First-principles data

Formula, System, Theory, Remark, C_Q(¹⁷O) [MHz]
"InGaZnO4 (amorphous, low density, 5.24 g/cm³)", "O atom (bonded to 2 Ga and 1 Zn; 3.31 Å from the defect) at an O vacancy (charge 0; the missing O was bonded to 2 In and 1 Zn; nearest metals In at 1.6 Å, In at 1.7 Å, Zn at 2.2 Å, Ga at 3.2 Å and Zn at 3.3 Å)", LAK on r2SCAN geometries, such values missed their lab check; a learned potential made the glass, 4.47